Simulation summary

crystal; space group; case; theory; remark; result
K2 N6 Ni1 O12 Pb1; Fm-3; phosphorus dopant on a nitrogen site, 1 in 12; LDA; -; "total spin moment ms of the cell 4 Bohr magnetons; largest atomic spin magnetic moment 1.290 Bohr magnetons"
Ba2 Bi1 N1 Sr1; P2/m; silicon dopant on a bismuth site, 1 in 6; r2SCAN; doubtful; "total spin moment ms of the cell 0.250 Bohr magnetons; largest atomic spin magnetic moment 0.048 Bohr magnetons"
wurtz-stannite Cu2CdSiS4; -; gallium dopant on a cadmium site, 1 in 4; PBEsol+D3(BJ); doubtful: the moment doesn't fit the electron count, so bands are partly filled on this k-mesh; "total spin moment ms of the cell 0.809 Bohr magnetons; largest atomic spin magnetic moment 0.166 Bohr magnetons"
Cd2 Mg1 S1 Se2; Cmc21; bismuth dopant on a selenium site, 1 in 12; r2SCAN; -; "total spin moment ms of the cell 1 Bohr magnetons; largest atomic spin magnetic moment 0.330 Bohr magnetons"
Ag1 Cs2 Cu1 O4; Amm2; neutral copper vacancy, 32-atom cell; r2SCAN+rVV10; -; "total spin moment ms of the cell 3 Bohr magnetons; largest atomic spin magnetic moment 0.734 Bohr magnetons"
Cs3AgF4; Immm; neutral Cs vacancy (8-fold site), 32-atom cell; r2SCAN+D3(BJ)-ATM; -; "total spin moment ms of the cell 1 Bohr magnetons; largest atomic spin magnetic moment 0.294 Bohr magnetons"
Ca2 Cu1 F8 Sr1; P-1; neutral copper interstitial, 36-atom cell; r2SCAN+D3(BJ)-ATM; -; "total spin moment ms of the cell 2 Bohr magnetons; largest atomic spin magnetic moment 0.528 Bohr magnetons"
Cl6 Ir1 Mg1 Rb1; P312; neutral hydrogen interstitial, 27-atom cell; PBEsol; -; total spin moment ms of the cell 1 Bohr magnetons
antiperovskite Ba3SnO; Pm-3m; chlorine dopant on an oxygen site, 1 in 8; AM05; doubtful; "total spin moment ms of the cell 0.003 Bohr magnetons; largest atomic spin magnetic moment 0.000 Bohr magnetons"
wurtzite beryllium oxide; -; antimony dopant on a beryllium site, 1 in 24; DSH; -; "total spin moment ms of the cell 1 Bohr magnetons; largest atomic spin magnetic moment 0.516 Bohr magnetons"
Al1 H1 O5 S1; C2/c; germanium dopant on an aluminum site, 1 in 4; LDA; -; "total spin moment ms of the cell 0.952 Bohr magnetons; largest atomic spin magnetic moment 0.346 Bohr magnetons"
Eu1 K1 O3 Pd1; C2/m; lead dopant on a europium site, 1 in 6; r2SCAN; -; "total spin moment ms of the cell 31 Bohr magnetons; largest atomic spin magnetic moment 6.169 Bohr magnetons"
InAl3As4; P-4m2; Ge substituting for As (site 1 of 5), 3.12% Ge; PBEsol; doubtful; "total spin moment ms of the cell 0.333 Bohr magnetons; largest atomic spin magnetic moment 0.071 Bohr magnetons"
SiSSe; P-1; Cl substituting for S, 1 in 12; rVV10; -; "total spin moment ms of the cell 1 Bohr magnetons; largest atomic spin magnetic moment 0.248 Bohr magnetons"
tetragonal perovskite SRO; I4/mcm; zirconium dopant on a ruthenium site, 1 in 8; HSE06; -; "total spin moment ms of the cell 14 Bohr magnetons; largest atomic spin magnetic moment 1.578 Bohr magnetons"
Cr1 H6 K2 Na1; Fm-3m; neutral hydrogen vacancy, 30-atom cell; PBEsol; -; "total spin moment ms of the cell 10 Bohr magnetons; largest atomic spin magnetic moment 3.052 Bohr magnetons"